compound, symmetry, system, functional, remark, result
a free-standing (100) film of 6 cation layers cut from antipolar orthorhombic (Pbca) ZrO2, -, "indexed on a 10.1 × 5.3 × 5.1 Å cell, at -3% biaxial strain, bare", r2SCAN+rVV10, not checked against measurements; it may have no barrier to the lower form; only metastable, mean metal–ligand bond distance ⟨d⟩ in metal layer 1 numbered from the termination with the higher vacuum level 2.049 Å; mean metal–ligand bond distance ⟨d⟩ in metal layer 2 numbered from the termination with the higher vacuum level 2.094 Å; mean metal–ligand bond distance ⟨d⟩ in metal layer 3 numbered from the termination with the higher vacuum level 2.140 Å; mean metal–ligand bond distance ⟨d⟩ in metal layer 4 numbered from the termination with the higher vacuum level 2.130 Å; mean metal–ligand bond distance ⟨d⟩ in metal layer 5 numbered from the termination with the higher vacuum level 2.099 Å; mean metal–ligand bond distance ⟨d⟩ in metal layer 6 numbered from the termination with the higher vacuum level 2.065 Å
ZB gallium arsenide, -, "arsenic antisite on the gallium site neighboring a gallium antisite on the arsenic site, charge +1, spin 1/2, about Cs symmetry, nucleus: Ga with 4 As at 2.45 to 2.47 Å, 6.17 Å from the atom with the most spin, mean of 2 alike", r2SCAN on HSE06 geometries, probably depends on the cell's size; sensitive to the k-mesh, atomic spin population (Voronoi partitioning) 0.018 electrons
"AlN(10-10) with one OH on each top Al and one H on each top N, with adsorbed HBr", -, 1.08 intact molecules per nm², r2SCAN+rVV10, "the surface is metastable, as it has a lower form; at best metastable, as a reacted form is lower in r2SCAN+rVV10", "shortest hydrogen bond donated by surface O-H groups, H···Br distance 2.74 Å; largest Br-H bond length change, adsorbed minus free molecule 0.007 Å"
"amorphous mixed oxide of indium, gallium and zinc in the atomic proportions 1:4:1", -, "Ga atom (bonded to 4 O; 3.47 Å from the defect) at interstitial H (charge +1; as a hydroxyl; nearest metals Ga at 2.4 Å, Zn at 2.5 Å, In at 2.6 Å, In at 2.8 Å and Zn at 3.4 Å)", LAK on r2SCAN geometries, such values missed their lab check; a learned potential made the glass, ⁷¹Ga C_Q 18.6 MHz
N2_i molecule in a-In-Ga-Zn-O at an In:Ga:Zn atomic ratio of 2:1:3, -, "sites beside voids, averaged", DD-PBE0, a learned potential made the glass; not checked against measurements; a lower hop is often missed; one hop doesn't show how mobile it is, E_mig of the lowest-barrier single jump of N2 at q = 0 1.73 eV
wurtzite GaN with 25% Mg and 8.33% W on the cation sublattice, -, "zero external stress, single Ga32Mg12W4N48 SQS cell, concerted ferroelectric switching via layered hexagonal geometry", r2SCAN+rVV10, -, volume per cation site at the transition state 22.83 Å3; axial ratio c/a at the transition state 1.340; calculated band gap (at the transition state) 0.32 eV
interstitial H in amorphous In-W-Zn oxide (In:W:Zn = 3:1:2), -, -, HSE06 (relaxed in HSE06), a learned potential made the glass; not checked against measurements, s.d. over sites of ΔE(hydride → OH next to two trapped electrons) for q = -1 0.41 eV
reaction RuO(chd)* → Ru(chd)* + O* on Ru(10-15) precovered with 11.8 O per nm², -, "1.35 nm² cell, chd: 1,3-cyclohexadiene", harmonic transition-state theory on optB88-vdW//rev-vdW-DF2, "the same calculation in rev-vdW-DF2 missed its lab check on clean surfaces' barriers; the layer rearranges into a higher form than its reference, and a lower one may exist; an adsorbed state may be short-lived; the search may have missed a lower arrangement of the layer; may be too fast, as any rise to the separated fragments isn't counted", "log10(k_1/s⁻¹), forward step, T = 200 °C 11.8; log10(k_1/s⁻¹), forward step, T = 300 °C 12.0; log10(k_1/s⁻¹), forward step, T = 400 °C 12.1"
alpha-quartz SiO2, P3221, "interstitial B, net spin 1 μB at charge 0 and 0 μB at charge -1, in a metastable form at charge 0", HSE, one charge is never the lowest (negative U), charge-state transition level (0/−) referenced to the VBM 4.33 eV; charge-state transition level (0/−) under the CBM 3.49 eV
"Pt(111), with a quarter layer of O in fcc hollows (2×2)", -, "adsorbed product of the step Ru(dmbd)(CO)3 → C9H9O3Ru* + H* (Ru(dmbd)(CO)3 dissociates at a C-H bond of one of the diene's methyls; dmbd = 2,3-dimethylbutadiene), coverage 0.94 per nm²", r2SCAN on r2SCAN+rVV10 geometries, the program warned about the relaxation's electronic state; the product may have lower forms, adsorbate-modified work function 4.83 eV
N on O's site with added H near the interface of amorphous Al2O3 on ZnO(11-20), -, distance from interface 1 into the ZnO: 2.3 Å, HSE, one site in one model; the passivant doesn't stay bonded at the defect; this method missed its lab check, "Fermi-contact term A_iso for N-14, atom of highest spin density, q = +3 35.0 MHz"
VN (vanadium nitride), "Fm-3m, No. 225", "under uniaxial tension along [111], all other stress components relaxed", r²SCAN, "in r2SCAN the structure is unstable, or nearly so, even before it's strained", transverse strain perpendicular to the loading direction and to [1-10] at 1% tensile strain -0.3 %; transverse strain perpendicular to the loading direction and to [1-10] at 2.5% tensile strain -0.8 %; transverse strain perpendicular to the loading direction and to [1-10] at 5% tensile strain -1.5 %; transverse strain perpendicular to the loading direction and to [1-10] at 7.5% tensile strain -2.3 %; transverse strain perpendicular to the loading direction and to [1-10] at 10% tensile strain -3.1 %; transverse strain perpendicular to the loading direction and to [1-10] at 12.5% tensile strain -3.9 %